{"compound": "Cd5 Fe1 Zr6", "space_group": "Immm", "system": "on the lattice of Zr6FeZn5", "method": "PBEsol", "average nearest-neighbor distance ⟨d_NN⟩ [Å]": 2.710, "first-shell ⟨d⟩ at the Cd site [Å]": 3.015}
{"compound": "Al1 K1 S1 Te1", "space_group": "I2₁2₁2₁", "system": "on the lattice of AgAlSTe", "method": "r2SCAN", "theoretical band-gap energy [eV]": 2.76}
{"compound": "Co5 Ni3 Pt2", "space_group": "P3m1", "method": "PBEsol", "formation enthalpy [eV atom⁻¹]": 0.05}
{"compound": "Co1 Mn2 N1", "space_group": "P6̄m2", "method": "PBEsol+DMFT", "largest paramagnetic-state d-shell local moment at long times [Bohr magnetons]": 0.796, "maximum short-time (τ = 0) d-shell moment [Bohr magnetons]": 2.172, "mass enhancement factor": 1.980}
{"compound": "Nb1 P1 Se2 Sr1", "space_group": "P4/mmm", "method": "LAK", "average volume per atom [Å³ per atom]": 26.1}
{"compound": "Al6TeO12", "space_group": "R-3", "method": "r2SCAN", "formation enthalpy [eV atom⁻¹]": -2.80}
{"compound": "Mg2 Pb3 S3 Se2", "space_group": "Imm2", "system": "at 4 GPa", "method": "HSE06", "average volume per atom [Å³ per atom]": 22.8}
{"compound": "Nb2 O8 Pb3", "space_group": "R3̄m", "system": "on the lattice of Ba3Nb2O8", "method": "LDA", "m_e* [m_0]": 1.60}